DFT results

At the r2SCAN+rVV10 level, In3Se6Y (No. 11) shows a stiffness matrix element C11 of 105 GPa, a stiffness matrix element C12 of 49.7 GPa, a stiffness matrix element C13 of 49.2 GPa, a stiffness matrix element C22 of 111 GPa, a stiffness matrix element C23 of 33.5 GPa and a stiffness matrix element C33 of 86.1 GPa.

At the r2SCAN level, Pt6ScSn (No. 123) shows a stiffness matrix element C11 of 302 GPa, a stiffness matrix element C12 of 179 GPa, a stiffness matrix element C13 of 179 GPa, a stiffness matrix element C33 of 295 GPa, a stiffness matrix element C44 of 90.8 GPa and a stiffness matrix element C66 of 101 GPa.

At the r2SCAN level, GeTa3(PO4)6 (R3) shows a stiffness matrix element C15 of 4.4 GPa.

According to r2SCAN+rVV10, C6H14O2S2 (No. 2) has a stiffness matrix element C45 of -0.4 GPa, a stiffness matrix element C46 of 1.5 GPa and a stiffness matrix element C56 of -2.0 GPa.

According to r2SCAN+rVV10, C12H11Br2CuN3 (No. 4) has a stiffness matrix element C46 of -0.4 GPa.

At the r2SCAN+U level, BNbNi2O6 (No. 62) shows a stiffness matrix element C44 of 98.3 GPa, a stiffness matrix element C55 of 104 GPa and a stiffness matrix element C66 of 73.3 GPa.

At the r2SCAN level, MoTa2W4 (No. 166) shows a stiffness matrix element C11 of 443 GPa, a stiffness matrix element C12 of 190 GPa, a stiffness matrix element C13 of 214 GPa, a stiffness matrix element C33 of 393 GPa, a stiffness matrix element C44 of 142 GPa and a stiffness matrix element C14 of -16.2 GPa.

At the r2SCAN+rVV10 level, Te5Zr (No. 63) shows a stiffness matrix element C11 of 85.0 GPa, a stiffness matrix element C12 of 4.9 GPa, a stiffness matrix element C13 of 22.7 GPa, a stiffness matrix element C22 of 30.6 GPa, a stiffness matrix element C23 of 5.1 GPa and a stiffness matrix element C33 of 72.4 GPa.

According to r2SCAN+rVV10, RhBi2 (C2/m) has a stiffness matrix element C46 of -9.1 GPa.

According to r2SCAN, EuHO12P4 (No. 2) has a stiffness matrix element C11 of 103 GPa, a stiffness matrix element C12 of 26.4 GPa, a stiffness matrix element C13 of -3.3 GPa, a stiffness matrix element C22 of 109 GPa, a stiffness matrix element C23 of 12.9 GPa and a stiffness matrix element C33 of 63.3 GPa.

According to r2SCAN, Ag6F12Ge (No. 148) has a stiffness matrix element C11 of 76.9 GPa, a stiffness matrix element C12 of 58.4 GPa, a stiffness matrix element C13 of 51.9 GPa, a stiffness matrix element C33 of 78.8 GPa, a stiffness matrix element C44 of 5.7 GPa and a stiffness matrix element C14 of -0.1 GPa.

At the r2SCAN level, Cu2Se3Si (No. 9) shows a stiffness matrix element C46 of -10.1 GPa.

At the r2SCAN level, Tb2ZrS5 (Pnma) shows a stiffness matrix element C11 of 131 GPa, a stiffness matrix element C12 of 69.5 GPa, a stiffness matrix element C13 of 54.9 GPa, a stiffness matrix element C22 of 174 GPa, a stiffness matrix element C23 of 60.3 GPa and a stiffness matrix element C33 of 154 GPa.

According to r2SCAN, alluaudite-type CdIn2NaO12P3 has a stiffness matrix element C11 of 121 GPa, a stiffness matrix element C12 of 43.5 GPa, a stiffness matrix element C13 of 62.8 GPa, a stiffness matrix element C22 of 186 GPa, a stiffness matrix element C23 of 74.0 GPa and a stiffness matrix element C33 of 198 GPa.

At the r2SCAN level, CrCu13S16Si3 (No. 218) shows a stiffness matrix element C11 of 123 GPa, a stiffness matrix element C12 of 73.8 GPa and a stiffness matrix element C44 of 48.7 GPa.

At the r2SCAN level, GaMgSn2 (No. 123) shows a stiffness matrix element C11 of 58.6 GPa, a stiffness matrix element C12 of 51.5 GPa, a stiffness matrix element C13 of 46.2 GPa, a stiffness matrix element C33 of 55.3 GPa, a stiffness matrix element C44 of 12.5 GPa and a stiffness matrix element C66 of 12.0 GPa.